Computed values

bare (111)-oriented copper surface, surface Cu atom (bonded to 9 Cu, and to Cl and Al of the adsorbate; 0.1 Å above the adsorbate-free surface's top heavy atom; one of 2 alike) beside intact adsorbed AlMeCl2, surface concentration Γ = 1.14 nm⁻² by r2SCAN+rVV10 => shortest bond length Cu-Cu 2.52 Å, longest bond length Cu-Cu 2.57 Å, bond length Cu-Cl (to the adsorbate) 2.46 Å, bond length Cu-Al (to the adsorbate) 2.71 Å
corundum (Al₂O₃), Cl substituting for O, net magnetization 1 μB (q = 0), 0 μB (q = -1) by HISS (remark: one charge is never the lowest (negative U); such values missed their lab check) => emission width at 0 K (hole capture at charge -1) 0.86 eV
the gas-phase protolysis GaH(CH3)2 + H2 → GaH2(CH3) + CH4 by PBE0-D3(BJ)//ωB97X-D3(BJ) (remark: the same calculation in ωB97M-V missed its lab check on activation energies) => activation enthalpy at 298 K (from separated reactants, singlet path) 117.3 kJ/mol
the aqueous oxidation of the Ge-Ge bond of Ge(OH)F2-GeH3 (a cluster model of germanium) by HO2⁻, 3 further explicit waters, etchant at 1 mol/L, multistep oxidation by ωB97M-V/C-PCM//B3LYP-D4 (remark: this method missed its lab check) => Gibbs energy of the reactant complex relative to the separated reactants (25 °C) -24.1 kJ/mol, Gibbs energy of the first transition state relative to the separated reactants (Ge-O forms and Ge-Ge breaks, 25 °C) 24.5 kJ/mol, Gibbs energy of the intermediate relative to the separated reactants (with the bond broken and nothing in its place, 25 °C) -56.3 kJ/mol, Gibbs energy of the product complex relative to the separated reactants (25 °C) -438.8 kJ/mol
atomic H adsorbed on Mo(321) precovered with 7.2 Cl per nm², 1.11 nm² cell by rev-vdW-DF2 (remark: this method missed its lab check on clean surfaces) => formation energy (against H2(g)) -0.61 eV, change in adsorption energy from the clean surface (positive if weaker) 0.16 eV
β-Ga₂O₃, Sn substituting for Ga paired with a Ga vacancy, charge -1, spin 1/2, on the Ga site with 4 O at a mean 1.84 Å and the Ga site with 4 O at a mean 1.84 Å, about Cs symmetry, nucleus: O with 2 Ga at 1.98 to 1.99 Å, with the most spin by r2SCAN on HSE06 geometries (remark: this charge is never the stable one; in a test radical the isotropic part was over 25% off the all-electron value) => isotropic ¹⁷O hyperfine coupling a -102 MHz, axial ¹⁷O hyperfine coupling b (A∥ = a + 2b) -131 MHz
clean RuO₂(110) surface, ordered monolayer of the carboxylic acid C5H10O2 (R-COOH → RCOO* + H*, R = butyl, H* on a surface anion), coverage 5.1 molecules nm⁻², 2 per surface cell by rev-vdW-DF2 (remark: not checked against measurements; r2SCAN+rVV10's magnetism here may be an artefact) => work function of the uncoated surface 5.68 eV
substitutional Ag on the Pd site in amorphous Pd₈₀Si₂₀, averaged over the different sites by PBEsol on r2SCAN geometries (remark: not checked against measurements; a learned potential made the glass; some hops differ from the host atom's; only 2 sites gave a value; sites were chosen for an easy hop of the host's atom) => binding energy to a neighbouring Pd vacancy (positive if they attract) 0.11 eV
clean GaN(10-10) surface, ordered monolayer of the carboxylic acid C7H5F9O2 (R-COOH → RCOO* + H*, R = 1H,1H,2H,2H-perfluorohexyl, H* on a surface anion) by r2SCAN+rVV10 on rev-vdW-DF2 geometries (remark: not checked against measurements; a small difference, which magnifies errors) => reaction energy per added molecule (on going from 2.03 to 2.43 per nm², negative if favourable) -3.9 eV, reaction energy per added molecule (on going from 2.43 to 3.04 per nm², negative if favourable) -4.6 eV
amorphous In-Ga-Zn oxide (In:Ga:Zn = 1:3:6), Zn atom (bonded to 4 O; 3.73 Å from the defect) (the higher in coupling of 2 such) at an O vacancy (charge 0; the missing O was bonded to 1 In, 1 Ga and 2 Zn; nearest metals Zn at 1.6 Å, Zn at 1.7 Å, In at 2.2 Å, Ga at 2.4 Å and Zn at 2.8 Å) by HSE06 on r2SCAN geometries (remark: such values missed their lab check; a learned potential made the glass) => quadrupole coupling C_Q of ⁶⁷Zn 21.5 MHz
amorphous oxide with a metal composition of In:Ga:Zn = 1:1:4, Zn atom (bonded to 4 O at 1.93 to 1.97 Å), pristine structure from quench run 6 by r²SCAN (remark: such values missed their lab check; a learned potential made the glass) => quadrupole coupling C_Q of ⁶⁷Zn 6.6 MHz, field-gradient asymmetry η 0.84
reactant complex of the gas-phase reaction CoCp2 + Si(OCH3)(OSiH3)3 → Co(CH3O)Cp + Si(OSiH3)3(cyclo[CHCHCHCHCH]), doublet; second reactant: a molecular model of a methoxy group; surface modeled: silica by ωB97X-D3(BJ) => entropy at 298 K and 1 bar relative to the separated reactants -164.9 J/(mol K), total Hirshfeld charge on the first reactant's atoms 0.00 e, net spin population on the first reactant's atoms 1.00
Al(N(CH₃)₂)3I* → Al(N(CH₃)₂)2I* + N(CH₃)₂* step on Al-terminated ZrAl₃(110) in the D0₂₃ (tI16) structure by rev-vdW-DF2 (remark: this method puts whole depositions too far uphill) => reaction energy (each species adsorbed separately) -1.34 eV
short-circuited metal-insulator-metal stack (metal: Mo(110), insulator: wurtzite Al₀.₆₇Sc₀.₃₃N(0001)), 8 cation planes thick, ordered alloy with zigzag chains of the rarer cation, bcc Mo strained to fit the film, single domain, with 1/3 F added for each outermost cation at its top interface, polarized toward the top interface, planes counted from the interface that the polarization points away from by r2SCAN+rVV10 (remark: not checked against measurements) => mean cation Bader charge in cation plane 7 2.22 e, mean cation Bader charge in cation plane 8 2.07 e
Si-O bond scission in Si(CH₃)₂(OH)-OSiH₃ (low-k OSG cluster model) by aqueous HF in the presence of H₃PO₄, extra explicit H2O: 3, etchant: 1 mol/L, preassociated, mechanism: associative by ωB97M-V/C-PCM//B3LYP-D4 (remark: this method missed its lab check) => Gibbs energy of the reactant complex relative to the separated reactants (25 °C) 17.8 kJ/mol, Gibbs energy of the first transition state relative to the separated reactants (Si-F forms and 2 H transfers, 25 °C) 83.0 kJ/mol, Gibbs energy of the intermediate relative to the separated reactants (adduct, 25 °C) 52.8 kJ/mol, Gibbs energy of the second transition state relative to the separated reactants (Si-O breaks and 2 H transfers, 25 °C) 70.4 kJ/mol, Gibbs energy of the product complex relative to the separated reactants (25 °C) 11.3 kJ/mol
(100)-cut slab of alpha-PbO₂-type TiO₂ (Pbcn) with 6 cationic layers and vacuum on both sides, top and bottom surfaces each with 3 H₂O added per 27 Å², Miller indices of the 4.5 × 5.5 × 4.9 Å cell by PBEsol on r2SCAN+rVV10 geometries (remark: not checked against measurements; these methods wrongly put other TiO2 phases below rutile) => energy relative to the bulk rutile (P42/mnm) phase and free H2O at 0 K -160.8 meV per cation, energy of the crystal that it was cut from relative to the bulk rutile (P42/mnm) phase -23.0 meV per cation
O vacancy near the SiO₂/strained-Si₀.₅Ge₀.₅(001) interface, strain set by Si, 0.9 Å into the Si0.5Ge0.5 from interface 1, total charge 0, reaction: Si-Si + HF → Si-F + H-Si by r²SCAN (remark: one path at one site in one model; the reactants have a lower arrangement; not checked against measurements) => energy of the initial state relative to the neutral site alone and HF in the gas -0.03 eV
unsupported (110) slab of rutile GeO₂ (space group P42/mnm) containing 6 cation layers, p(2×1), clean surfaces, 2 La on Ge sites plus 1 O vacancy per 36 Å², dopants one cation layer below the surface by r2SCAN+rVV10 (remark: not checked against measurements) => solution energy (taking up hexagonal La2O3 and giving off rutile GeO2) 0.773 eV per La, change on doping in the vacuum-level step (face near the dopants minus far face) -1.60 eV
Re (No. 194), free-standing 2.23 nm thick (0001) film, number of atomic layers N = 10 by PBEsol on rescaled r2SCAN geometries => density of states at the Fermi level 0.677 states/(eV atom)
individual C atom on a defect-free, free-standing trigonal prismatic (1H) MoS₂ monolayer by rev-vdW-DF2 on r2SCAN+rVV10 geometries (remark: r2SCAN+rVV10 missed the one such barrier measured; bonds of the sheet break open; partly strain, at r2SCAN+rVV10's lattice constant) => energy relative to the free atom (at the transition state for passing through) -1.81 eV
interstitial-type O defect near the boundary of non-crystalline Al₂O₃ on non-crystalline InGaZn₄O₇, distance to interface 1 = 4.4 Å, in a-Al₂O₃, CN(Al) = 3 at q = +2, CN(Al) = 4 at q = -2 by r²SCAN (remark: one site in one model; shallow levels aren't counted; the defect moves or rebonds away from this site) => stable charge with the Fermi level at the VBM of amorphous InGaZn4O7 0.00 e, stable charge with the Fermi level at the CBM of amorphous InGaZn4O7 -2 e
orthorhombic antipolar Hf₀.₅Zr₀.₅O₂ (space group No. 61, Pbca) containing gadolinium on 6.25% of its cation sites and charge-balancing oxygen vacancies on 1.56% of its O sites, polar-phase (001) in-plane lattice, ε∥ = +2%, this phase in its lowest-energy epitaxial orientation, single quasirandom Hf₁₅Zr₁₅Gd₂O₆₃ supercell by r2SCAN+rVV10 (remark: not checked against measurements) => energy relative to the polar Pca21 film -21.5 meV per formula unit
Rh (No. 225), adsorbed atomic N on the (111) surface, non-reconstructed (332) vicinal, 12.3 Å terraces between close-packed type-B steps with triangular microfacets, N binding to 1 Rh on the step edge, 1 in the terrace and 2 at the step bottom, N–N spacing 8.0 Å along the step by GGA-PBEsol (remark: not checked against measurements) => energy relative to its best terrace site 0.21 eV
amorphous SiO₂ (OSiMe3: 2.1 nm⁻², OH: 2.1 nm⁻²), surface O atom (bonded to H and Si, and to Hf of the adsorbate; donating an H bond to O; 3.8 Å below the adsorbate-free surface's top heavy atom) beside reacted Hf(OMe)4 (turned into C4H13HfO4 (with H from the slab, on O)), surface concentration Γ = 0.69 nm⁻² by r2SCAN ΔSCF on r2SCAN+rVV10 geometries (remark: its lab check passed, but had no case like this; one small patch, and a learned potential made the glass; the surface is metastable, as it has a lower form; other products may be lower) => core-level O 1s binding energy (from the vacuum level of the adsorbate-free surface, calibrated to one measured line) 538.42 eV, core-level O 1s binding-energy shift (relative to the substrate's own line) 0.84 eV, initial-state part of the O 1s shift (relative to the substrate's own line) 0.69 eV, final-state (screening) part of the O 1s shift (relative to the substrate's own line) 0.15 eV